Simulation summary

Task: estimate the r²SCAN shifted to the HSE06 gap result for NaMg2GaS4 (I-42m, #121).
Answer: static index of refraction (electronic only) 2.02, high-frequency dielectric constant ε∞ 4.09, n at 589 nm 2.09, static electronic birefringence 0.002, optical anisotropy Δn (589 nm) 0.006 and Abbe number (νd) 22

Q: What does r²SCAN+rVV10 shifted to the HSE06 gap give for TlInGa2I4 (P2/m, #10)?
A: The static index of refraction (electronic only) is 2.70, the high-frequency dielectric constant ε∞ is 7.29, the n at 589 nm is 3.12, the static electronic birefringence is 0.023, the optical anisotropy Δn (589 nm) is 0.028 and the direct absorption edge (α = 1 μm⁻¹) is 1.92 eV.

Q: What does r²SCAN+rVV10 shifted to the HSE06 gap give for BaYBr5 (C2/c, #15)?
A: The static index of refraction (electronic only) is 1.86, the high-frequency dielectric constant ε∞ is 3.47, the n at 589 nm is 1.91, the static electronic birefringence is 0.052, the optical anisotropy Δn (589 nm) is 0.058 and the Abbe number (νd) is 27.

Task: estimate the r²SCAN shifted to the HSE06 gap result for PbSbO2I (Cmcm, #63).
Answer: static index of refraction (electronic only) 2.46, high-frequency dielectric constant ε∞ 6.04, n at 589 nm 2.61, static electronic birefringence 0.141, optical anisotropy Δn (589 nm) 0.165 and direct absorption edge (α = 1 μm⁻¹) 3.18 eV

Q: What does r²SCAN shifted to the HSE06 gap give for Rb2CaTa2O7 (I4/mmm, #139)?
A: The static index of refraction (electronic only) is 1.94, the high-frequency dielectric constant ε∞ is 3.76, the n at 589 nm is 1.98, the static electronic birefringence is 0.055, the optical anisotropy Δn (589 nm) is 0.056 and the Abbe number (νd) is 33.

Task: estimate the r²SCAN+U shifted to the HSE06 gap result for Ra2YMoO6 (Immm, #71).
Answer: static index of refraction (electronic only) 2.27, high-frequency dielectric constant ε∞ 5.13, n at 589 nm 2.42, static electronic birefringence 0.048, optical anisotropy Δn (589 nm) 0.696 and direct absorption edge (α = 1 μm⁻¹) 1.59 eV

Q: What does r²SCAN+rVV10 shifted to the HSE06 gap give for C15H12ClN3O (P-1, #2)?
A: The static index of refraction (electronic only) is 1.84, the high-frequency dielectric constant ε∞ is 3.37, the n at 589 nm is 1.89, the static electronic birefringence is 0.457, the optical anisotropy Δn (589 nm) is 0.520 and the Abbe number (νd) is 20.

Task: estimate the r²SCAN+rVV10 shifted to the HSE06 gap result for C33H33Fe3MoO3P3 (R3, #146).
Answer: static index of refraction (electronic only) 1.90, high-frequency dielectric constant ε∞ 3.60, n at 589 nm 1.94, static electronic birefringence 0.095, optical anisotropy Δn (589 nm) 0.114 and Abbe number (νd) 26

Q: What does r²SCAN+rVV10 shifted to the HSE06 gap give for CaYInBr6 (P-31c, #163)?
A: The static index of refraction (electronic only) is 1.91, the high-frequency dielectric constant ε∞ is 3.63, the n at 589 nm is 1.97, the static electronic birefringence is 0.006, the optical anisotropy Δn (589 nm) is 0.004 and the Abbe number (νd) is 18.

Task: estimate the r²SCAN shifted to the HSE06 gap result for FrGd2F7 (Cmmm, #65).
Answer: static index of refraction (electronic only) 1.50, high-frequency dielectric constant ε∞ 2.25, n at 589 nm 1.51, static electronic birefringence 0.011, optical anisotropy Δn (589 nm) 0.011 and Abbe number (νd) 96

Q: What does r²SCAN+rVV10 shifted to the HSE06 gap give for C12H8INO2 (Fdd2)?
A: The static index of refraction (electronic only) is 2.00, the high-frequency dielectric constant ε∞ is 3.98, the n at 589 nm is 2.19, the static electronic birefringence is 0.746, the optical anisotropy Δn (589 nm) is 1.112 and the direct absorption edge (α = 1 μm⁻¹) is 2.69 eV.

Q: What does r²SCAN shifted to the HSE06 gap + spin-orbit coupling give for Fr2TlAs (Amm2, #38)?
A: The static index of refraction (electronic only) is 3.30, the high-frequency dielectric constant ε∞ is 10.9, the n at 589 nm is 2.76, the static electronic birefringence is 0.870, the optical anisotropy Δn (589 nm) is 0.625 and the direct absorption edge (α = 1 μm⁻¹) is 0.44 eV.